- the gas-phase ion-pair formation e⁻ + SnMe3(NCO) → SnMe3⁺ + NCO⁻ + e⁻: ωB97M-V//ωB97X-D3(BJ) (remark: not checked against measurements) thermochemical threshold energy at 0 K 7.00 eV
- amorphous Si$_3$N$_4$ surface with 4.3 NH$_2$ and 4.3 NH groups per nm², Zr atom (bonded to 3 N and 5 C, and to N of the surface) of intact adsorbed ZrCp(NMe2)3, coverage 0.86 per nm²: HSE06 ΔSCF on r2SCAN+rVV10 geometries (remark: not checked against measurements; one small patch, and a learned potential made the glass; the surface is metastable, as it has a lower form; partly dissociated, with a bond stretched by over 18%; a bond of the surface opens; less sure for a transition metal in a compound) core-level Zr 3d5/2 binding-energy shift (relative to Zr bonded to 3 N and 5 C in gaseous ZrCp(NMe2)3) 0.10 eV